The (Fᵢ–Fᵢ) defect complex in bixbyite In₂O₃ (defect charge -1, electron spin 1/2, point symmetry ~C1) was studied in DD-PBE0 on HSE06 geometries, where its N↑ − N↓ summed over all F atoms equals 0.06 electrons, its N↑ − N↓ summed over all In atoms equals -0.02 electrons and its N↑ − N↓ summed over all O atoms equals 0.96 electrons.
The (F_O–Ge_Si) defect complex in low quartz (SiO₂) (defect charge 0, electron spin 1/2, point symmetry ~C1) was studied in HSE06, where its N↑ − N↓ summed over all F atoms equals 0.00 electrons, its N↑ − N↓ summed over all Ge atoms equals 0.54 electrons, its N↑ − N↓ summed over all O atoms equals 0.45 electrons and its N↑ − N↓ summed over all Si atoms equals 0.01 electrons.
Within r2SCAN on HSE06 geometries, a vacancy of Ga next to interstitial F in wurtzite GaN (P63mc) (charge +1, spin 3/2, about C3v symmetry) (remark: a state with opposed spins is lower; the ground state is unsure) is found to have a N↑ − N↓ summed over all F atoms of 0.07 electrons, a N↑ − N↓ summed over all Ga atoms of -0.03 electrons and a N↑ − N↓ summed over all N atoms of 2.96 electrons.
Within HSE06, a vacancy of Si next to interstitial F in diamond cubic Si (Fd-3m) (charge 0, spin 1/2, about Cs symmetry) is found to have a N↑ − N↓ summed over all F atoms of 0.04 electrons and a N↑ − N↓ summed over all Si atoms of 0.96 electrons.
Within HSE06, the (F_O–Hᵢ) defect complex in monoclinic HfO₂ (charge state -1, total spin 1/2, O site with CN = 3 (avg. O–Hf 2.08 Å), point group ≈ C1) (remark: this charge is never the stable one) is found to have a N↑ − N↓ summed over all F atoms of 0.01 electrons, a N↑ − N↓ summed over all H atoms of 0.00 electrons, a N↑ − N↓ summed over all Hf atoms of 0.63 electrons and a N↑ − N↓ summed over all O atoms of 0.36 electrons.
Within r2SCAN on HSE06 geometries, F on O's site next to a vacancy of Si in Si2N2O (Cmc21) (charge -1, spin 1, about C1 symmetry) is found to have a N↑ − N↓ summed over all F atoms of 0.00 electrons, a N↑ − N↓ summed over all N atoms of 1.93 electrons, a N↑ − N↓ summed over all O atoms of 0.03 electrons and a N↑ − N↓ summed over all Si atoms of 0.05 electrons.